Computed values

Formula	Case	Theory	Remark	kB T² d ln k/dT for the reaction from the adsorbed state at 250 °C [eV]	log k (base 10, k in s⁻¹) for the surface reaction from the adsorbed state at 250 °C	log10(k_−1/s⁻¹) for the reverse step at 250 °C	Ea,des of the gaseous product at 250 °C (Arrhenius) [eV]	log10 of the desorption rate constant of the gaseous product in s⁻¹ at 250 °C	log10 of the reactive sticking probability at 250 °C
amorphous SiO2 with 4.1 OH/nm²	reaction Ru(chd)(CO)3 → Ru(chd)(CO)2* + CO (Ru(chd)(CO)3 = tricarbonyl(1,3-cyclohexadiene)ruthenium) at a full inhibitor layer of acetic acid (bound by AcOH + OH* → C2H3O2* + H2O; 3.4 per nm²), 1.45 nm² cell, gas at 10 Pa	transition-state theory on optB88-vdW//r²SCAN+rVV10	not checked against measurements; one patch of a glass that a learned potential made; the slab has a lower form; with estimated vibrations	1.54	-0.9	10.6	0.34	10.1	-11.6